[PET-OMat-S (machine-learned potential)] LiTaTe2 (lithium tantalum telluride) [P63/mmc, no. 194]: bulk modulus K = 50 GPa
[LDA] intermetallic Fe8Co2InSn [I4/mmm, no. 139]: net spin moment = 1.78 μ_B/atom